Calculated properties

Compound, Symmetry, Case, Theory, Remark, Result
SnGeSb4Se8, -, sheet, HSE, -, IP 5.36 eV
(110) NbRuCoAl surface, P4mm, 4.3 Å thick layer, GGA-PBE, doubtful: it includes the strain energy of another functional's geometry, surface energy per unit area 1.79 J/m^2
PtNi3Al4, P4/mmm, "neutral Al-on-Pt antisite, 32-atom cell, from the pure elements", PET-OMat-S (machine-learned potential), -, defect formation energy 1.79 eV
HfTaC2, P4/mmm, -, MACE-MPA-0 (machine-learned potential), -, elastic stiffness coefficient c44 211.6 GPa; Poisson's ratio ν_H in the Hill approximation 0.216; longitudinal sound speed in the polycrystalline material 6.862 km/s; S-wave velocity of the polycrystalline material 4.132 km/s; elastic-constant Debye temperature T_D 597.7 K
(100) CoCuAl2 surface, Pmn21, 4.1 Å thick layer, GGA-PBEsol, -, density of states within about 0.2 eV of the Fermi energy 0.629 states/eV per atom
(110) ZrTi2N2O surface, I4mm, 8.7 Å thick layer, GGA-PBE, -, electron work function 2.36 eV
Al3Sb2As, P3m1, "Ge substituting for Al (next to 1 As and 3 Sb), 1 in 12", HSE, "doubtful: differences from other cells or methods may come from unequal k-meshes, smearings or other settings", net spin magnetisation per cell 0.000 μ_B; highest spin moment of any atom 0.000 μ_B
HfSeTe, -, "neutral point defect V_{Se} in a sheet, supercell of 36 atoms at an in-plane biaxial strain of +2%, chemical potentials of the pure elements", GGA-PBEsol, -, defect formation energy 3.27 eV
Si6CSn3Ge2, Cm, -, GGA-PBE, doubtful: the cell and its end members may not have kept one structure, formation energy referenced to the Cm phases of Si6CSn5 and Si6CGe5 61.89 meV/atom
WMo3C4, P63/mmc, "O substituting for C (next to 6 Mo), 1 in 16", r²SCAN, -, "a 5.826 angstrom; cell length c 5.711 angstrom; doped-site bond distance d_avg, averaged over the 6 nearest neighbours 2.263 angstrom; relative variation of the volume per atom -0.108 %"
δ-Ni2Si, -, "point defect Au_{Ni} (site 2 of 2), dopant: Au, 6.25%", GGA-PBEsol, -, "a 4.967 angstrom; b lattice parameter 3.744 angstrom; cell length c 7.081 angstrom; doped-site bond distance d_avg, averaged over the 13 nearest neighbours 2.629 angstrom; relative variation of the volume per atom 3.345 %"
GeBi2Se2Te2, R3m, "sheet, 1 layer", rev-vdW-DF2, -, electron affinity 5.17 eV
Cd3Zn3S5Te, P3m1, "neutral S vacancy (site 1 of 5), 36-atom cell", GGA-PBE, -, mean outward relaxation of the nearest neighbours around the defect 0.068 angstrom; largest displacement of a host atom 0.793 angstrom
TiMoTe4, P-6m2, "V substituting for Mo, 1 in 4", PET-OMat-S (machine-learned potential), doubtful: it includes the strain energy of another functional's geometry, substitutional energy -0.08 eV
Cu, -, "(001) surface slab, around 7 Å in thickness", GGA-PBEsol, -, electron work function 4.60 eV
InTe, P63/mmc, "Zn substituting for In, 1 in 16", r²SCAN+rVV10, "doubtful: the moment doesn't fit the electron count, so bands are partly filled on this k-mesh", net spin magnetisation per cell 0.555 μ_B; highest spin moment of any atom 0.025 μ_B